DFT results

Q: What does ωB97M-V/SMD//B3LYP-D4 give for the first TS on the Al–O cleavage pathway for F⁻ attack on the Al2O3 model cluster AlCl2(H2O)-OAl(OH)2(H2O) in aqueous solution (3 further explicit waters, etchant at 1 mol/L, a path on which the metal first binds the new group; at this point: Al-F forms and H transfer)?
A: The Al-O Wiberg bond order (bond to the leaving group) is 0.42, the intrinsic atomic orbital charge on the central Al is 1.21 e, the intrinsic atomic orbital charge on the leaving O is -0.88 e and the Al-F Wiberg bond order (forming bond) is 0.13.